[DFT-r2SCAN] pristine GaAs(110) after an uptake of 8.9 Cl atoms nm⁻², recoil ejection of GaCl3 from the surface, kick along the outward normal to the group GaCl3 as a whole, which has 1 Ga-Cl bond to the surface and whose Ga lies 1.78 Å below the highest atom, 1.35 nm² cell at 0 K: pre-kick Ga-Cl surface-attachment bond length = 2.48 Å, mean Ga–Cl bond distance within the group prior to the kick = 2.14 Å, net Bader (AIM) charge on the group in the pre-recoil state = -0.12 e, Bader charge on the kicked Ga atom before the kick = 1.59 e, average Bader charge on the bonded Cl neighbours prior to recoil = -0.58 e